Within r²SCAN, Ni8Cu3ZnGa2Ge5 (No. 1) (remark: −0.98 eV and −0.65 eV on other faces) is found to have a ΔE(H*) − ΔE(CH3*) computed with r2SCAN of -0.66 eV.